Calculated properties

bare α-quartz SiO2(0001), closed by siloxane bridges, band of the symmetric Hf-N stretch of N bonded to two C and Hf (mixed with the rock of CH3 bonded to C; one mode per cell) at the reacting site after the step Hf(NEtMe)4 → Hf(NEtMe)3* + NEtMe*, 1.4 nm² cell by r2SCAN+rVV10 (remark: not checked against measurements; the product may have lower forms) → infrared band strength per cell for out-of-plane polarisation 5.6 km/mol
Si(100)-(2×1), with one H on each dimer atom, band of the bend of CH bonded to two C (mixed with the C-C stretch of CH bonded to two C; the 2nd highest in wavenumber of 7 such; one mode per cell) at the reacting site after the step Si-H* + CoCp2 → Si-C5H5* + CoH(C5H5), 1.2 nm² cell by PBEsol (remark: not checked against measurements; the product may have lower forms; rough, from few k-points) → absolute IR intensity A per cell (E ∥ surface, both directions summed) 6.7 km/mol
β-Si3N4(0001) with 6.0 NH2 and 6.0 NH per nm², band of the C-C stretch of CH bonded to two C and Ru (mixed with the skeletal bend at CH bonded to two C and Ru; C-C stretch of CH2 bonded to two C; the lower in wavenumber of 2 such; one mode per cell) at the reacting site after the step Ru(chd)(CO)3 → Ru(chd)(CO)2* + CO (chd = 1,3-cyclohexadiene), 1.5 nm² cell by rev-vdW-DF2 (remark: not checked against measurements; the product may have lower forms) → infrared band strength per cell for out-of-plane polarisation 0.7 km/mol